First-principles data

According to harmonic transition-state theory on rev-vdW-DF2, the reaction Ti(CH3CH(CH3)O)2* + H* → Ti(CH3CH(CH3)O)* + CH3CH(CH3)OH* on Si-terminated C49-TiSi2(021) (axes a < c < b) (remark: this method missed its lab check on barriers; only an estimate, as no saddle converged) has a log10 of the backward rate constant in s⁻¹ (300 °C, per site at unit coverages) of 9.6.
According to harmonic transition-state theory on r2SCAN+rVV10//rev-vdW-DF2, the reaction cyclo[C(C)CCHC(CC)CHCH]* → CCHC(CC)CHCHCC* on Ru(0001) precovered with 9.8 O per nm² (surface cell area 1.02 nm²) (remark: the same calculation in rev-vdW-DF2 missed its lab check on clean surfaces' barriers; the layer rearranges into a higher form than its reference, and a lower one may exist; an adsorbed state may be short-lived) has a log10 of the backward rate constant in s⁻¹ (300 °C) of 5.6.
According to harmonic transition-state theory on RPBE//rev-vdW-DF2, the reaction CH3CH2OH* → CH3CHOH* + H* on Mo(110) precovered with 10.7 F per nm² (1.12 nm² cell) (remark: the layer rearranges into a higher form than its reference, and a lower one may exist; the layer has a lower arrangement that the search missed; the barrier may be too high, as the path starts above the reactants' lowest state) has a log10 of the backward rate constant in s⁻¹ (300 °C, per site at unit coverages) of 4.0.
According to harmonic transition-state theory on RPBE//rev-vdW-DF2, the reaction SiCl3F* → SiCl2F* + Cl* on Si-terminated tetragonal WSi2(112) (remark: DFT didn't follow the whole path; the saddle is mainly another motion than the bond's breaking) has a log10 of the backward rate constant in s⁻¹ (300 °C, per site at unit coverages) of -5.3 and a log10 of the reaction probability per collision from the gas (300 °C) of -11.9.
At the harmonic transition-state theory on r2SCAN+rVV10//rev-vdW-DF2 level, the bond scission of adsorbed BH$_2$I that gives BH$_2$* and I* on copper (111) (remark: the same calculation in rev-vdW-DF2 missed its lab check on barriers; no saddle, as the path falls straight to the products; a reactant or product has no intact minimum) shows a log10 of the backward rate constant in s⁻¹ (300 °C, per site at unit coverages) of 7.4.
At the harmonic transition-state theory on r2SCAN+rVV10//rev-vdW-DF2 level, the reaction Mo(NH3)* → Mo* + NH3* on Mo/N-terminated β-Mo2N(001) (remark: the same calculation in rev-vdW-DF2 missed its lab check on barriers; the program warned about an electronic state) shows a log10 of the backward rate constant in s⁻¹ (300 °C, per site at unit coverages) of 8.1.
According to harmonic transition-state theory on rev-vdW-DF2, the elementary step HCOOH* + F* → HCOO* + HF* on W(110) (remark: this method missed its lab check on barriers; a lower minimum than the products' lies just after the saddle) has a log10 of the backward rate constant in s⁻¹ (300 °C, per site at unit coverages) of 13.1.
According to harmonic transition-state theory on rev-vdW-DF2, the dissociation of SiH$_2$I$_2$* into SiHI$_2$* and H* on Si-terminated hexagonal MoSi$_2$(10$\bar{1}$1) (remark: this method missed its lab check on barriers; the surface itself rearranges; an adsorbate has partly split; the saddle is mainly another motion than the bond's breaking; further bonds break past the saddle) has a log10 of the backward rate constant in s⁻¹ (300 °C, per site at unit coverages) of 0.6.
At the harmonic transition-state theory on optB88-vdW//rev-vdW-DF2 level, the reaction Rh(cyclo[CH2CH2CHCHCH2CHCHCH])(Cp)* → Rh(Cp)* + cyclo[CH2CH2CHCHCH2CHCHCH]* on Rh(111) (remark: the same calculation in rev-vdW-DF2 missed its lab check on barriers; close to its periodic image, so may depend on the cell's size; DFT didn't follow the whole path; the saddle is mainly another motion than the bond's breaking) shows a log10 of the backward rate constant in s⁻¹ (300 °C, per site at unit coverages) of 0.9.
According to harmonic transition-state theory on RPBE//rev-vdW-DF2, the reaction SiBr2I2* → SiBrI2* + Br* on Si-terminated NbSi2(10-12) (remark: further bonds break past the saddle) has a log10 of the backward rate constant in s⁻¹ (300 °C, per site at unit coverages) of 0.8 and a log10 of the reaction probability per collision from the gas (300 °C) of -9.2.
According to harmonic transition-state theory on r2SCAN+rVV10//rev-vdW-DF2, the reaction Ti(N(CH3)2)2Cl* + AlH(CH3)2Cl* → Ti(N(CH3)2)2(CH3)Cl* + AlH(CH3)Cl* on Al-terminated γ-TiAl(110) (remark: the same calculation in rev-vdW-DF2 missed its lab check on barriers; a lower path, on which other bonds change too, may exist; the barrier may be far too high, as the path may not begin at the reactant's lowest pose; the slab's lower magnetic state isn't used) has a log10 of the backward rate constant in s⁻¹ (300 °C, per site at unit coverages) of -0.4.
At the harmonic transition-state theory on r2SCAN+rVV10//rev-vdW-DF2 level, the reaction SiH2OC(CH3)(CHC(CH3)(O))* → acac* + SiH2* on Ir(111) (acac: acetylacetonate) (remark: the same calculation in rev-vdW-DF2 missed its lab check on barriers; only an estimate, as no saddle converged; further bonds break past the saddle) shows a log10 of the backward rate constant in s⁻¹ (300 °C, per site at unit coverages) of 13.1.
At the harmonic transition-state theory on r2SCAN+rVV10//rev-vdW-DF2 level, the reaction CNH2* → CNH* + H* on Si-terminated PtSi(011) (axes b < a < c) (remark: the same calculation in rev-vdW-DF2 missed its lab check on barriers) shows a log10 of the backward rate constant in s⁻¹ (300 °C, per site at unit coverages) of 3.1.
According to harmonic transition-state theory on optB88-vdW//rev-vdW-DF2, N(CH$_3$)$_3$_ads → CH$_3$N(CH$_2$)CH$_3$_ads + H_ads on aluminum-terminated Al$_3$Ti(110) (remark: the same calculation in rev-vdW-DF2 missed its lab check on barriers; a lower minimum than the products' lies just after the saddle) has a log10 of the backward rate constant in s⁻¹ (300 °C, per site at unit coverages) of 1.9.